We ran r²SCAN+rVV10 on an MFM capacitor at V = 0 (film: Pca21 Hf$_{0.5}$Zr$_{0.5}$O$_{2}$ (001), both electrodes: TiN (111) with N termination) (8 cation planes thick, ordered alloy, rock-salt TiN strained to fit the film, abrupt single-domain model, polarization counted from cubic fluorite, with 1 O removed for each outermost cation at its top interface, polarized away from the top interface, at the interface that the polarization points toward) (remark: not checked against measurements; the film reconstructed here) and found that its areal density of Zr(film)–N(electrode) contacts is 7.6 per nm², its length of the shortest contact between zirconium in the film and nitrogen in the electrode is 2.27 angstrom, its average length of interfacial contacts between Zr atoms of the film and N atoms of the electrode is 2.55 angstrom, its areal density of Zr(film)–Ti(electrode) contacts is 11.4 per nm², its length of the shortest contact between zirconium in the film and titanium in the electrode is 3.11 angstrom and its average length of interfacial contacts between Zr atoms of the film and Ti atoms of the electrode is 3.48 angstrom.